Calculated properties

Calculations on Ni(111) on YPO4(100) (zircon structure) with r2SCAN+rVV10 yield an interlayer distance at the interface of 1.89 Å. Calculations on NiAl(110) on BN(0001) (layered boron nitride structure) with r2SCAN+rVV10 yield an interlayer distance at the interface of 3.80 Å. With r2SCAN+rVV10, we obtain for Nb(110) on TaSi2(11−21) (C40 structure) an interlayer distance at the interface of 2.03 Å. Calculations on Cu3Au(111) on C(111) (diamond structure) with r2SCAN+rVV10 yield an interlayer distance at the interface of 2.22 Å. With r2SCAN+rVV10, we obtain for the interface between In (101) and 4H-structured SiC (112̄0) an interlayer distance at the interface of 2.36 Å. Calculations on Pd(111) on Ga2O3(0001) (corundum structure) with r2SCAN+rVV10 yield an interlayer distance at the interface of 2.04 Å. With r2SCAN+rVV10, we obtain for Nb(110) on LaInO3(010) (orthorhombic perovskite structure) (remark: the interface didn't stay intact) an interlayer distance at the interface of 1.31 Å. With r2SCAN+rVV10, we obtain for the interface between Ag (111) and Li₂O (110) an interlayer distance at the interface of 2.42 Å.